Within DFT-r2SCAN, Co2 Fe3 N1 Ti1 (P4/mmm) is found to have a mass density of 7.30 g/cm3, an energy relative to the most stable decomposition products of 159 meV/atom, an atomization energy per atom of 5.24 eV atom⁻¹ and a density of states at the Fermi level of 0.54 per eV per atom.

Cr1 F24 V5 (P-1) was studied in PBE0, where its mass density equals 2.89 g/cm3 and its energy relative to the most stable decomposition products equals 36 meV/atom.

Within r²SCAN+U, Ba16LaCu7NbTe7O48 (Cmmm) is found to have a mass density of 6.72 g/cm3 and an energy relative to the most stable decomposition products of 28 meV/atom.

Within DFT-r2SCAN, In1 Lu1 Ni4 (F-43m) is found to have a mass density of 10.51 g/cm3, an energy relative to the most stable decomposition products of -35 meV/atom, an atomization energy per atom of 4.61 eV atom⁻¹ and a density of states at the Fermi level of 0.77 per eV per atom.

Within HSEsol, Cr1 Sc16 Se32 Sr7 (P-1) is found to have a mass density of 4.48 g/cm3 and an energy relative to the most stable decomposition products of 47 meV/atom.

Ag1 Sm1 Te2 (P2₁/c) was studied in r²SCAN+rVV10, where its mass density equals 7.50 g/cm3 and its energy relative to the most stable decomposition products equals 13 meV/atom.

MnV2S3 (Immm) was studied in DFT-r2SCAN, where its mass density equals 4.23 g/cm3, its energy relative to the most stable decomposition products equals 88 meV/atom and its atomization energy per atom equals 4.73 eV atom⁻¹.

Within DFT-r2SCAN, Sr2Pb5Cu2S8 (Cccm) is found to have a mass density of 6.26 g/cm3, an energy relative to the most stable decomposition products of 46 meV/atom and an atomization energy per atom of 3.85 eV atom⁻¹.

Co3 Cu1 V1 (R-3m) was studied in DFT-r2SCAN, where its mass density equals 8.77 g/cm3, its energy relative to the most stable decomposition products equals 57 meV/atom, its atomization energy per atom equals 4.55 eV atom⁻¹ and its density of states at the Fermi level equals 0.56 per eV per atom.

Mo12 O47 Se1 Ti1 Zr5 (P1) was studied in r²SCAN+rVV10, where its mass density equals 4.04 g/cm3, its energy relative to the most stable decomposition products equals 50 meV/atom and its atomization energy per atom equals 6.16 eV atom⁻¹.

Ca1 O6 Pr1 Sb1 Sr1 (P-1) was studied in DFT-r2SCAN, where its mass density equals 5.59 g/cm3 and its energy relative to the most stable decomposition products equals 41 meV/atom.

As1 Co1 Mn1 (Pnma) was studied in DFT-r2SCAN, where its mass density equals 7.87 g/cm3, its energy relative to the most stable decomposition products equals 37 meV/atom, its atomization energy per atom equals 3.90 eV atom⁻¹ and its density of states at the Fermi level equals 0.25 per eV per atom.

Within r²SCAN+rVV10, B18 Na3 Ti8 (P-6m2) is found to have a mass density of 3.70 g/cm3, an atomization energy per atom of 6.29 eV atom⁻¹ and a density of states at the Fermi level of 0.16 per eV per atom.

Fe4 Ge2 Sc1 Ti1 (P4/mmm) was studied in DFT-r2SCAN, where its mass density equals 6.86 g/cm3, its energy relative to the most stable decomposition products equals 276 meV/atom, its atomization energy per atom equals 4.53 eV atom⁻¹ and its density of states at the Fermi level equals 0.49 per eV per atom.

Sr2SF2 (P-3m1) was studied in r²SCAN+rVV10, where its mass density equals 3.99 g/cm3, its energy relative to the most stable decomposition products equals 18 meV/atom and its atomization energy per atom equals 5.30 eV atom⁻¹.

Within r²SCAN+rVV10, Hg1 Mg1 Te2 (R3m) is found to have a mass density of 5.86 g/cm3, an energy relative to the most stable decomposition products of 11 meV/atom and an atomization energy per atom of 2.48 eV atom⁻¹.

Ir1 Mo4 O16 Sc3 (Immm) was studied in r²SCAN+U, where its mass density equals 5.84 g/cm3.

Al1 K1 O12 Pb5 (C2/m) was studied in DFT-r2SCAN, where its mass density equals 7.43 g/cm3, its energy relative to the most stable decomposition products equals 44 meV/atom and its atomization energy per atom equals 4.09 eV atom⁻¹.

Within r²SCAN+rVV10, Rh1 Se2 Ta6 (I4/mmm) is found to have a mass density of 13.67 g/cm3, an energy relative to the most stable decomposition products of 65 meV/atom, an atomization energy per atom of 7.18 eV atom⁻¹ and a density of states at the Fermi level of 0.61 per eV per atom.

Within DFT-r2SCAN, Al3 Au2 Si1 (Pn-3m) is found to have a mass density of 7.84 g/cm3, an energy relative to the most stable decomposition products of 78 meV/atom, an atomization energy per atom of 4.01 eV atom⁻¹ and a density of states at the Fermi level of 0.25 per eV per atom.

B5 Be1 Mg2 Rh1 (Pbam) was studied in DFT-r2SCAN, where its mass density equals 4.05 g/cm3, its energy relative to the most stable decomposition products equals 128 meV/atom, its atomization energy per atom equals 5.03 eV atom⁻¹ and its density of states at the Fermi level equals 0.15 per eV per atom.

Within DFT-r2SCAN, Ge2 Sc1 Zr1 (Cmcm) is found to have a mass density of 5.89 g/cm3, an energy relative to the most stable decomposition products of 30 meV/atom, an atomization energy per atom of 5.22 eV atom⁻¹ and a density of states at the Fermi level of 0.35 per eV per atom.

Within DFT-r2SCAN, B4 Cd1 Ni6 Zn1 (C2/m) is found to have a mass density of 8.21 g/cm3, an energy relative to the most stable decomposition products of 28 meV/atom, an atomization energy per atom of 4.84 eV atom⁻¹ and a density of states at the Fermi level of 0.33 per eV per atom.

Within r²SCAN+rVV10, N6 Nb1 Sr3 Zr2 (C2/m) is found to have a mass density of 6.17 g/cm3, an energy relative to the most stable decomposition products of 52 meV/atom, an atomization energy per atom of 5.95 eV atom⁻¹ and a density of states at the Fermi level of 0.16 per eV per atom.